Calculated properties

1. methylated amorphous SiO2 as a model for SiOCH, with 2.8 Si–CH3 nm⁻² and 1.4 OH nm⁻², reaction O-H* + Hf(MeCp)2Me(OMe) → O-Hf(MeCp)2(OMe)* + CH4 (Hf(MeCp)2Me(OMe) = methoxo(methyl)bis(methylcyclopentadienyl)hafnium), 1.45 nm² periodic slab model: r2SCAN+rVV10 (remark: this method missed its lab check on barriers; one patch of a glass that a learned potential made; the slab may have a lower form) barrier height measured from the adsorbed state 0.83 eV, TS energy relative to separated reactants -0.25 eV
2. a-InGaZnO4 at a low density of 5.24 g/cm³, H atom (of a hydroxyl; nearest O at 0.967 and 2.70 Å; its O has Ga at 1.93 Å (which has 4 O), In at 2.36 Å (6 O), Zn at 2.44 Å (5 O)) at interstitial H (charge +1; as a hydroxyl; nearest metals Ga at 2.5 Å, Zn at 2.7 Å, In at 2.9 Å, Ga at 3.0 Å and In at 3.0 Å): LAK on r2SCAN geometries (remark: such values missed their lab check, which had only other elements; a learned potential made the glass) ²H quadrupole coupling constant C_Q 0.302 MHz, quadrupolar asymmetry 0.02
3. wurtzite AlN alloyed with Sc at 25% of cation sites, where Sc-containing and Sc-free basal cation planes alternate, σ = 0, Al36Sc12N48 supercell, monodomain: HSE06 e33 1.89 C/m2, e31 -0.62 C/m2, e15 -0.30 C/m2, piezoelectric modulus e31,f of a laterally clamped film -1.51 C/m2
4. bare Ru(0001) slab, Si atom (bonded to N and 3 C) of intact adsorbed SiMe3(NMe2), surface concentration Γ = 0.99 nm⁻²: r2SCAN ΔSCF on r2SCAN+rVV10 geometries (remark: its lab check passed, but had no case like this; the hole is probably overscreened in this small cell) BE(Si 2p3/2) relative to the Fermi edge with single-line experimental calibration 101.15 eV
5. gaseous Ir(O2CH)2⁺, triplet, cation of: bis(formato)iridium: ωB97X-D3(BJ) zero point energy (ZPE) 1.346 eV
6. TiO2:Sn (α-PbO2 structure, 5 Sn_Ti in the 8-f.u. cell), one SQS supercell relaxed to zero stress, P1 symmetry: r2SCAN+rVV10 (remark: not checked against measurements; the α-PbO2-type cell's phonons weren't tested) average Sn bond length 2.052 Å, effective number of neighbours coordinating tin 5.9, average Ti bond length 1.954 Å, effective number of neighbours coordinating titanium 5.5
7. surface reaction PtCl2(CO)2(a) → PtCl2(CO)(a) + CO(a) over Si-terminated PtSi(011) (axes b < a < c): r2SCAN+rVV10//rev-vdW-DF2 (remark: this method puts whole depositions too far uphill; a pose with a barely broken bond is lower) reaction energy for separately adsorbed reactants and products -0.62 eV
8. In-Ga-Zn oxide (amorphous, 1:1:2 metal atomic ratio), Zn atom (with a share of the trapped electrons; neighbours O at 1.91, 1.95 and 2.02 Å; nearest metal In at 2.60 Å; 2.06 Å from the defect) at an O vacancy holding one H (charge -1; as H on metal; the missing O was bonded to 2 Ga and 1 Zn; nearest metals In at 1.8 Å, Zn at 2.1 Å, Ga at 2.7 Å, In at 3.0 Å and Ga at 3.1 Å): LAK on r2SCAN geometries (remark: such values missed their lab check; a learned potential made the glass; it may ionize in a larger cell; metals trap two of the electrons, and in HSE06 such forms are almost never as stable as charge +1) ⁶⁷Zn C_Q 23.7 MHz, quadrupolar asymmetry 0.36
9. the reaction CH3CH* → CH3C* + H* on Mo(321): optB88-vdW//rev-vdW-DF2 (remark: the same calculation in rev-vdW-DF2 missed its lab check) activation energy from the adsorbed reactant 0.34 eV
10. beta-silicon nitride, C_Si-O_N pair, charge -2, C1 symmetry, local vibrational mode: the highest of 2 found about its light atoms, an asymmetric Si-O-Si stretch: PBEsol at r2SCAN's lattice (remark: may lie within the host's longitudinal optical band) harmonic frequency ω 1137 cm-1
11. H-covered 4H-SiC(0001) with bilayer steps, apart from the reacting sites, reaction SiH4(g) → SiH3* + H* (dissociative adsorption; SiH3 goes to the C atom and H to the Si atom) at an atom of a step's edge and the lower terrace's nearest (bare C and bare Si), 2.62 nm² simulation cell: transition-state theory on RPBE//r2SCAN+rVV10 (remark: r2SCAN+rVV10 missed its lab check on barriers) log10 of the rate in s⁻¹ per unoccupied site for gas-phase reactant at 1 Torr crossing the barrier at 1100 °C 1.8, log10 of the rate in s⁻¹ per unoccupied site for gas-phase reactant at 1 Torr crossing the barrier at 1350 °C 2.2, log10 of the rate in s⁻¹ per unoccupied site for gas-phase reactant at 1 Torr crossing the barrier at 1600 °C 2.5
12. mono-H-terminated Si(100)-(2×1) (one H bonded to each dimer atom), etch step (*Ge)2(*SiH)SiF + HF(g) + H2O(g) → (*Ge)(*SiH)SiF2 + *GeH + H2O(g) (HF breaking the Si-Ge back bond, with H2O as the proton's relay; Ge in place of two of the site's Si neighbours), in-plane supercell area: 1.18 nm2: RPBE//r2SCAN+rVV10 (remark: not checked against measurements) pre-reaction coadsorption energy of both molecules, negative when bound -0.04 eV, energy change of reaction, separated reactants to products after desorption -0.24 eV, ΔE_rxn (separated reactants → adsorbed products, before desorption) -0.14 eV, reaction energy of the product desorption step -0.10 eV